Calculated properties

crystal, space group, system, theory, result
SrGa2SnO6, R-3, at 600 K, DFT-r2SCAN, lattice thermal conductivity 3.1 W/(m K); isotopically pure lattice thermal conductivity 3.1 W/(m K); lattice thermal conductivity in 100 nm grains 2.5 W/(m K); lattice thermal diffusivity 1.1 mm²/s; isochoric heat capacity 2.77 MJ/(m³ K); heat capacity weighted anharmonic linewidth percent of frequency 5.4
AgBi3O2(PO4)2, P1, -, DFT-r2SCAN, calculated least direct gap 2.80 eV; calculated band gap with spin-orbit coupling 2.19 eV